Computed values

| Formula | Case | Functional | Remark | Result |
|---|---|---|---|---|
| Ag_Ni defect 1.4 Å beneath the Al-terminated (100) surface of NiAl | - | BEEF-vdW on rescaled rev-vdW-DF2 geometries | the same calculation in rev-vdW-DF2 missed its lab check on pure metals; the clean slab may be magnetic; metastable, as a structure with a displaced host atom lies lower | substitution energy (Ag taken from solid Ag, Ni returned to ferromagnetic solid Ni) 1.69 eV |
| single Hf-for-Ni substitution 0.1 Å under the mixed Ni–Si termination of NiSi(010) | Hf relaxes to an off-site position, axes chosen so that b < a < c | rev-vdW-DF2 | this method missed its lab check on pure metals; metastable, as a structure with a displaced host atom lies lower | substitution energy (Hf taken from solid Hf, Ni returned to ferromagnetic solid Ni) 0.21 eV; segregation energy (from the like site 5.0 Å deep, negative if this site is favored) -1.95 eV |
| Zr_Si in CoSi2(110) (Co/Si-terminated, site depth 3.8 Å) | - | rev-vdW-DF2 | this method missed its lab check on pure metals | substitution energy (Zr taken from solid Zr, Si returned to solid Si) 0.40 eV |
| Sb_Ru in Ru(10-11) (site depth 4.4 Å) | - | RPBE on rescaled rev-vdW-DF2 geometries | the same calculation in rev-vdW-DF2 missed its lab check on pure metals | substitution energy (Sb taken from gaseous SbH3 minus 3/2 H2, Ru returned to solid Ru) -0.11 eV |
| Ir in place of one N atom 2.1 Å below the TiN(100) surface | Ir relaxes off the site | rev-vdW-DF2 | this method missed its lab check on pure metals | substitution energy (Ir taken from solid Ir, N returned to gaseous NH3 minus 3/2 H2) 6.62 eV; segregation energy (from the like site 4.3 Å deep, negative if this site is favored) -0.60 eV |
| Pd_Ti in TiSi(210) (Si/Ti-terminated, site depth 0.4 Å) | setting with a > c > b | RPBE on rescaled rev-vdW-DF2 geometries | the same calculation in rev-vdW-DF2 missed its lab check on pure metals | substitution energy (Pd taken from solid Pd, Ti returned to solid Ti) 0.20 eV; segregation energy (from the like site 5.1 Å deep, negative if this site is favored) -1.45 eV |
| C49-TiSi2(021), Si-terminated, with one top-plane Si replaced by Ru | setting a < c < b, Ru not retained on the lattice site | r2SCAN+rVV10 on rescaled rev-vdW-DF2 geometries | the same calculation in rev-vdW-DF2 missed its lab check on pure metals; the real surface would probably be partly covered by its own adatoms | substitution energy (Ru taken from solid Ru, Si returned to solid Si) 1.22 eV; segregation energy (from the like site 5.4 Å deep, negative if this site is favored) 0.04 eV |
| Zr-substituted RuAl(110) (one Al replaced in the terminating Al/Ru plane) | - | r2SCAN+rVV10 on rescaled rev-vdW-DF2 geometries | the same calculation in rev-vdW-DF2 missed its lab check on pure metals; the slab may have a lower magnetic state | substitution energy (Zr taken from solid Zr, Al returned to solid Al) -0.48 eV; segregation energy (from the like site 4.2 Å deep, negative if this site is favored) -0.49 eV |